Calculated properties

SCAN predicts that Ni2AuGa (P4/mmm, tetragonal) has a formation energy from the elements of -0.24 eV atom⁻¹. r2SCAN predicts that W2AlNi (Pmm2, orthorhombic) has a formation energy from the elements of 0.11 eV atom⁻¹.